Formula; Case; Functional; Remark; Highest filled level relative to the vacuum (on the atom's side) [eV]; Lowest empty level relative to the vacuum (on the atom's side) [eV]
Al adatom on free-standing 1L 1H-MoS2 with a MoS6 nanopore (one Mo and all six S bonded to it absent); where it lands, in a periodic sheet of 74 atoms; HSE06+rVV10 on r2SCAN+rVV10 geometries; -; -6.24; -5.38
Au/1H-MoTe2 free-standing monolayer with one Te2 double vacancy, both Te atoms of a column removed (one Au atom); where it lands, in a periodic sheet of 61 atoms; r2SCAN+rVV10; -; -4.58; -3.93
one Cs atom on free-standing monolayer 1H-MoSe2 with one Se vacancy in the upper face; where it lands from above, in a periodic sheet of 80 atoms; HSE06+rVV10 on r2SCAN+rVV10 geometries; -; -4.67; -3.40
one Cu atom on a free-standing 1H-WS2 sheet with an isolated W vacancy; where it lands, in a periodic sheet of 80 atoms; HSE06+rVV10 on r2SCAN+rVV10 geometries; -; -5.71; -4.93
1T-HfS2 monolayer, free-standing, with one top-side S point vacancy and one Mo atom; where it lands from above, in a periodic sheet of 47 atoms; HSE06+rVV10 on r2SCAN+rVV10 geometries; -; -5.74; -4.51
one Ti atom on free-standing monolayer 1T-HfS2 with two S vacancies, one in each face and as close as they can be; where it lands, in a periodic sheet of 46 atoms; r2SCAN+rVV10; -; -4.73; -4.16
single Li atom on freestanding pristine monolayer WSe2 in the 1H phase; where it lands, in a periodic sheet of 81 atoms; r2SCAN+rVV10; the spin state depends on the k-mesh; -3.33; -3.25
single Sn atom on freestanding pristine monolayer MoTe2 in the 1H phase; where it lands, in a periodic sheet of 63 atoms; r2SCAN+rVV10; -; -4.58; -3.90
single Fe atom on suspended single-layer GaS with one V_S in the top face; where it lands from above, in a periodic sheet of 63 atoms; HSE06+rVV10 on r2SCAN+rVV10 geometries; -; -5.78; -3.72
single Mo atom on freestanding pristine monolayer 1T-PtS2; where it lands, in a periodic sheet of 48 atoms; HSE06+rVV10 on r2SCAN+rVV10 geometries; -; -5.32; -4.47
single Cr atom on freestanding pristine monolayer WSe2 in the 1H phase; where it lands, in a periodic sheet of 81 atoms; r2SCAN+rVV10; -; -4.14; -3.65
Nb/1H-MoS2 free-standing monolayer with one S2 double vacancy, both S atoms of a column removed (one Nb atom); where it lands, in a periodic sheet of 79 atoms; HSE06+rVV10 on r2SCAN+rVV10 geometries; -; -5.45; -4.32
lone Ag atom on a substrate-free h-BN monolayer with a four-atom hole left by taking out one B and its three nearest neighbours; where it lands, in a periodic sheet of 68 atoms; HSE06+rVV10 on r2SCAN+rVV10 geometries; -; -3.64; -2.46
single Y adatom on a free-standing pristine hexagonal SiO2 bilayer; where it lands, in a periodic sheet of 84 atoms; r2SCAN+rVV10; -; -2.48; -2.39
lone molybdenum atom on a free-standing one-layer 1H-MoS2 membrane with a top-side S vacancy dimer; where it lands from above, in a periodic sheet of 79 atoms; HSE06+rVV10 on r2SCAN+rVV10 geometries; -; -5.73; -4.62
Pb single atom + V_S(top) in free-standing 1H-WS2 monolayer; where it lands from above, in a periodic sheet of 80 atoms; HSE06+rVV10 on r2SCAN+rVV10 geometries; -; -5.47; -4.46